Simulation summary

When unstrained Pt1 Te2 (Cd(OH)2 type, P-3m1) is measured, a = 4.026, c = 5.221 Å (293 K, X-ray powder diffraction). When unstrained Pt1 Te2 (moncheite, P-3m1) is measured, the density is 10.16 g/cm³. r²SCAN predicts that Pt1 Te2 [P-3m1, #164] (+1% uniaxial strain along [11-20]) has a lattice constant a of 4.048 Å, a lattice constant c of 5.479 Å, a density of 9.557 g/cm³, a mean distance to the nearest neighbour of 2.704 Å, a shortest distance from Pt to its first shell of neighbours of 2.704 Å and a longest distance from Pt to its first shell of neighbours of 2.714 Å.

r²SCAN predicts that Heusler MnCo<sub>2</sub>Ti (on the lattice of MnCo2Sn) (remark: doubtful) has a mean distance to the nearest neighbour of 2.577 Å and a mean distance from the Ti site to its 8 nearest neighbours of 2.577 Å.

GGA-PBEsol gives N2 Nb1 Zr1 [Pmma, #51] a density of states within about 0.2 eV of the Fermi level of 0.435 states/eV per atom, a shear modulus (Hill average) of 164.3 GPa, a Young's modulus (Hill average) of 416.2 GPa, a Poisson's ratio (Hill average) of 0.267, a longitudinal speed of sound in a polycrystal of 8.062 km/s and a transverse speed of sound in a polycrystal of 4.546 km/s.

GGA-PBEsol gives Ge1 Mo1 Ti1 [Pmm2, #25] (remark: without LO-TO splitting) a top optical phonon of 322 cm⁻¹.